Simulation summary

With LAK, we obtain for Ti6Ge2Pt (space group P-62m, no. 189) (remark: doubtful: it includes the strain energy of another functional's geometry) an E_form of -0.61 eV/atom.